* tantalum at the Σ7 (21-30)[0001] symmetric tilt grain boundary in hcp ruthenium, lowest-energy site, one solute atom per 0.61 nm²: r2SCAN distance between the tantalum solute and its closest ruthenium neighbor 2.68 Å, net Bader charge of the Ta solute 1.40 e, atomic magnetic moment of the Ta solute, Hirshfeld partitioning 0.00 Bohr magnetons, Voronoi volume of the Ta solute 17.0 Å3